Computed values

Within HSEsol, Ga substituting for Ge in TiMg2GeO6 (R3, no. 146) (substituted fraction x = 1/4) is found to have a calculated width of the largest electronic gap close to EF of 4.625 eV, a calculated energy gap between occupied and unoccupied states of 0.000 eV, a total spin moment per cell of 1 Bohr magnetons and a maximum spin magnetic moment on a single atom of 0.142 Bohr magnetons.
a MgGaInO4(11-20) slab (R3m, no. 160) (5.0 Å slab) was studied in DFT-PBEsol, where its mean NN distance equals 1.944 Å, its vertical distance between the film's topmost and bottommost nuclei equals 3.520 Å and its shortest nearest-neighbor distance equals 1.862 Å.
ordered PdTe0.5S1.5 (P21, no. 4) was studied in DFT-PBE, where its cell volume per atom equals 19.1 A^3/atom.
Within RPBE, an ordered FeTe0.5Se0.5(11-20) slab (R-3m, no. 166) (5.5 Å slab) (remark: doubtful: it includes the strain energy of another functional's geometry) is found to have a surface energy γ of 0.50 J m⁻².
A neutral S-on-Se antisite in ordered ZnS0.5Se0.5 (R3m, no. 160) (simulation box of 28 atoms) was studied in DFT (LDA), where its calculated width of the largest electronic gap close to EF equals 1.644 eV and its calculated energy gap between occupied and unoccupied states equals 1.644 eV.
Within PET-OMat-S (machine-learned potential), a neutral As monovacancy in In3P2As (P3m1, no. 156) (vs. pure elements, 24 atoms/cell) is found to have a defect formation enthalpy ΔHf of 2.08 eV.
a chalcopyrite CdGeP2(110) slab (I-42d, no. 122) (6.1 Å slab) was studied in DFT-r2SCAN, where its ionization potential (IP) equals 5.62 eV.
Al4NiRu (R-3m, no. 166) was studied in AM05, where its density of states within about 0.4 eV of the Fermi energy equals 0.492 states/eV per atom.
Within PET-OMat-S (machine-learned potential), a neutral H interstitial defect in willemite-II Si3N4 (supercell size: 28 atoms, chemical potential limit: N-rich) is found to have a defect formation enthalpy ΔHf of 0.99 eV.
Within DFT-PBE, a MoTa(010) slab (Cmmm, no. 65) (9.3 Å slab) is found to have an E_vac − EF of 4.64 eV.
Within DFT-PBEsol, a neutral Ti monovacancy (next to 3 C and 3 N) in Ti2Hf2CN3 (R3m, no. 160) (simulation box of 32 atoms) is found to have a density of states within about 0.4 eV of the Fermi energy of 0.300 states/eV per atom.
Within MACE-MPA-0 (machine-learned potential), Al2Ga2ScHf3 (C2/m, no. 12) is found to have a Voigt–Reuss–Hill shear modulus of 61.23 GPa, a Young's modulus (Voigt–Reuss–Hill average) of 152.9 GPa, a frequency of the highest optical mode at Γ in the computed cell of 298.0 cm-1, a ΔH_mix relative to Sc2GaAl (Cmmm) and Hf2GaAl (Cmmm) of 11.31 meV per atom, a Poisson's ratio (Hill) of 0.249 and an aggregate compressional wave velocity VP of 4.593 km s⁻¹.
A neutral Te interstitial in Pb4SnS4Te (Cm) (30-atom cell, from the pure elements) was studied in PET-OMAD-S (machine-learned potential), where its defect formation enthalpy ΔHf equals 2.25 eV.
Within PBE+D3(BJ), a two-dimensional crystal of SnVS2Se2 (Pm, no. 6) (2-layer slab) is found to have a density of states within about 0.2 eV of the Fermi energy of 0.466 states/eV per atom, a spin polarization around the Fermi energy of 53.43 % and a maximum spin magnetic moment on a single atom of 0.879 Bohr magnetons.
Within RPBE, a neutral Ta self-interstitial in TaLi3O4 (Pmn21, no. 31) (simulation box of 32 atoms) is found to have a total spin moment per cell of 1 Bohr magnetons and a maximum spin magnetic moment on a single atom of 0.370 Bohr magnetons.
Nb2SiN (P4/mmm, no. 123) was studied in DFT-r2SCAN, where its cell volume per atom equals 13.9 A^3/atom.